Calculated properties

crystal; symmetry; system; functional; computed bandgap energy [eV]
Zr6FeS2; P-62m; -; r²SCAN; 0.00
HgCd2S2Se; P3m1, trigonal; (11-20) surface, 4.2 Å film; HSE; 2.66